First-principles data

| Crystal | Case | Method | Remark | Result |
|---|---|---|---|---|
| an isolated pair of neutral Ne and Hf atoms | lowest electronic state found, spin-unrestricted | scalar-relativistic r²SCAN | spin-contaminated, so the true ground state's may differ | net number of unpaired spins (0.9 Å apart) 0.00; net number of unpaired spins (1 Å apart) 0.00; net number of unpaired spins (1.1 Å apart) 0.00; net number of unpaired spins (1.2 Å apart) 0.00; net number of unpaired spins (1.3 Å apart) 0.00; net number of unpaired spins (1.4 Å apart) 0.00 |
| S + Tc system (two neutral atoms in free space) | for the lowest-energy unrestricted determinant found | scalar-relativistic Hartree-Fock | unlike r2SCAN's | net number of unpaired spins (0.7 Å apart) 3; net number of unpaired spins (1.2 Å apart) 3; net number of unpaired spins (1.3 Å apart) 5; net number of unpaired spins (1.4 Å apart) 5; net number of unpaired spins (1.5 Å apart) 5 |
| Ti + Re system (two neutral atoms in free space) | for the lowest-energy unrestricted determinant found | scalar-relativistic PBE0 | unlike r2SCAN's | net number of unpaired spins (0.35 Å apart) 1 |
| Se + Tl system (two neutral atoms in free space) | for the lowest-energy unrestricted determinant found | scalar-relativistic r²SCAN | - | net number of unpaired spins (0.9 Å apart) 1; net number of unpaired spins (1 Å apart) 1; net number of unpaired spins (1.1 Å apart) 1; net number of unpaired spins (1.2 Å apart) 1; net number of unpaired spins (1.3 Å apart) 1; net number of unpaired spins (1.4 Å apart) 1 |
| an isolated pair of neutral Ag and Sn atoms | lowest electronic state found, spin-unrestricted | scalar-relativistic r²SCAN | - | net number of unpaired spins (0.9 Å apart) 1; net number of unpaired spins (1 Å apart) 1; net number of unpaired spins (1.1 Å apart) 1; net number of unpaired spins (1.2 Å apart) 3; net number of unpaired spins (1.3 Å apart) 3; net number of unpaired spins (1.4 Å apart) 3 |
| Mg + In system (two neutral atoms in free space) | for the lowest-energy unrestricted determinant found | scalar-relativistic CCSD(T) | unlike r2SCAN's | net number of unpaired spins (1.8 Å apart) 1 |
| an isolated pair of neutral Mo and Xe atoms | lowest electronic state found, spin-unrestricted | scalar-relativistic r²SCAN | - | net number of unpaired spins (0.8 Å apart) 2; net number of unpaired spins (0.9 Å apart) 2; net number of unpaired spins (1 Å apart) 2; net number of unpaired spins (1.1 Å apart) 2; net number of unpaired spins (1.2 Å apart) 2; net number of unpaired spins (1.3 Å apart) 4 |
| Zn + Xe system (two neutral atoms in free space) | for the lowest-energy unrestricted determinant found | scalar-relativistic r²SCAN | spin-contaminated, so the true ground state's may differ | net number of unpaired spins (0.6 Å apart) 0.00 |